Simulation summary

r2SCAN+rVV10 predicts that Ba3 La2 P6 U1 in C2/m has an average volume per atom of 29 Å^3/atom.